Calculated properties

Q: What does r2SCAN give for ZnCd4S4Se in P1?
A: The calculated band gap is 1.55 eV.

Task: estimate the rVV10+U result for rhombohedral ScBiFe<sub>2</sub>O<sub>6</sub> in R3, no. 146 (spins alternating (0001) planes).
Answer: calculated band gap 1.98 eV